Calculated properties

ZrCo4Au intermetallic in F-43m
functional: PBEsol
near-Fermi-level density of states (DOS, window half-width ≈ 0.4 eV): 1.263 states/eV per atom
electron spin polarization in an energy window around E_F: -64.50 %
maximum local spin moment: 1.338 μ_B

RhAgP2O8 in C2/m
functional: BEEF-vdW
near-Fermi-level density of states (DOS, window half-width ≈ 0.4 eV): 0.511 states/eV per atom
electron spin polarization in an energy window around E_F: -6.61 %
maximum local spin moment: 0.224 μ_B

ZrIrIn5 intermetallic in P4/mmm, substitutional Hf on the Zr site (Hf_{Zr}), 1 out of 4
functional: HSE06
near-Fermi-level density of states (DOS, window half-width ≈ 0.4 eV): 0.347 states/eV per atom

ZrNi6Si4 in P-6m2, Al substituting for Si (6-fold site), 1 in 12
functional: LDA
near-Fermi-level density of states (DOS, window half-width ≈ 0.4 eV): 0.513 states/eV per atom

Ba2Bi2O7 (barium bismuth oxide) in Imma, substitutional Cs on the Ba site (Cs_{Ba}) (site 2 of 2), 1 out of 8
functional: PBEsol
near-Fermi-level density of states (DOS, window half-width ≈ 0.4 eV): 0.486 states/eV per atom

ordered Sn0.5Si0.5Pb2 in Cm
functional: r²SCAN
near-Fermi-level density of states (DOS, window half-width ≈ 0.4 eV): 0.217 states/eV per atom

SrSn4 intermetallic in C2/c
functional: HSE06
near-Fermi-level density of states (DOS, window half-width ≈ 0.4 eV): 0.413 states/eV per atom

SrScPt2In intermetallic in I-4m2, substitutional W on the Sc site (W_{Sc}), 1 out of 5
functional: r²SCAN
near-Fermi-level density of states (DOS, window half-width ≈ 0.4 eV): 0.636 states/eV per atom

Ti3Ge (titanium germanide) in I4/mmm, substitutional Al on the Ge site (Al_{Ge}), 1 out of 9
functional: PBEsol
near-Fermi-level density of states (DOS, window half-width ≈ 0.4 eV): 1.119 states/eV per atom

HfPd2P2 (hafnium palladium phosphide) in P-3m1, neutral Hf on the P site (Hf_{P}), 30 atoms per supercell
functional: PBEsol
near-Fermi-level density of states (DOS, window half-width ≈ 0.4 eV): 0.469 states/eV per atom

Zr3GaSe (zirconium gallium selenide) in Cmcm
functional: r2SCAN+SOC
near-Fermi-level density of states (DOS, window half-width ≈ 0.4 eV): 0.635 states/eV per atom

D022 NbAl3, neutral Nb vacancy (V_{Nb}), 36 atoms per supercell
functional: r²SCAN
near-Fermi-level density of states (DOS, window half-width ≈ 0.4 eV): 0.201 states/eV per atom

Hf2TiV2S10 in P-3m1, Bi substituting for V, 1 in 6
functional: vdW-DF2
remark: doubtful: the cells may differ in a second way, such as a distortion that only some of them made, so their differences needn't come from the stated change
near-Fermi-level density of states (DOS, window half-width ≈ 0.4 eV): 0.319 states/eV per atom
electron spin polarization in an energy window around E_F: 69.02 %
maximum local spin moment: 1.329 μ_B

Sr2Pt4GaAl3 in C222, La substituting for Sr, 1 in 6
functional: PBEsol
near-Fermi-level density of states (DOS, window half-width ≈ 0.4 eV): 0.527 states/eV per atom

Cu4Sn in P4/nbm
functional: HSE06
near-Fermi-level density of states (DOS, window half-width ≈ 0.4 eV): 0.214 states/eV per atom
highest zone-center phonon frequency of the computed cell: 243.2 cm-1

L12 TaRh3, substitutional Mg on the Ta site (Mg_{Ta}), 1 out of 8
functional: r2SCAN+SOC
near-Fermi-level density of states (DOS, window half-width ≈ 0.4 eV): 0.639 states/eV per atom

Si2CGe in Cm, substitutional Ga on the Si site (Ga_{Si}) (site 4 of 6), doped with 8.33% gallium
functional: PBEsol
near-Fermi-level density of states (DOS, window half-width ≈ 0.4 eV): 0.146 states/eV per atom

Ru5Rh7 in P2/m, neutral He interstitial, 24-atom cell
functional: HSE06
near-Fermi-level density of states (DOS, window half-width ≈ 0.4 eV): 0.736 states/eV per atom

famatinite Cu3SbS4 in I-42m, substitutional Ti on the Sb site (Ti_{Sb}), 1 out of 4
functional: PBEsol
near-Fermi-level density of states (DOS, window half-width ≈ 0.4 eV): 0.398 states/eV per atom

ZrTi2V6Mn3 intermetallic in Immm
functional: PBEsol
near-Fermi-level density of states (DOS, window half-width ≈ 0.4 eV): 1.040 states/eV per atom
arithmetic mean of the Voigt and Reuss shear moduli: 50.83 GPa
Young's modulus (Voigt–Reuss–Hill average): 139.8 GPa
highest zone-center phonon frequency of the computed cell: 305.9 cm-1
TiV2Mn–ZrV2Mn mixing energy (Immm endmembers as reference): 3.284 meV per atom
isotropic Poisson ratio (VRH): 0.376

AgZn5 in P-62m, neutral Zn vacancy (next to 2 Ag and 10 Zn), 36-atom cell
functional: r²SCAN
near-Fermi-level density of states (DOS, window half-width ≈ 0.4 eV): 0.192 states/eV per atom

ordered Sr0.5Ca0.5RuO3 in Amm2, substitutional Cl on the O site (Cl_{O}) (site 2 of 4), 1 out of 18
functional: HSE12s
near-Fermi-level density of states (DOS, window half-width ≈ 0.4 eV): 0.236 states/eV per atom

PdCu7 intermetallic in Fm-3m, substitutional Ag on the Pd site (Ag_{Pd}), 1 out of 4
functional: SCAN+rVV10
near-Fermi-level density of states (DOS, window half-width ≈ 0.4 eV): 0.269 states/eV per atom

Y5Ge3 in Fmmm, Zn substituting for Ge (9-fold site), 1 in 12
functional: r2SCAN+rVV10
near-Fermi-level density of states (DOS, window half-width ≈ 0.4 eV): 0.866 states/eV per atom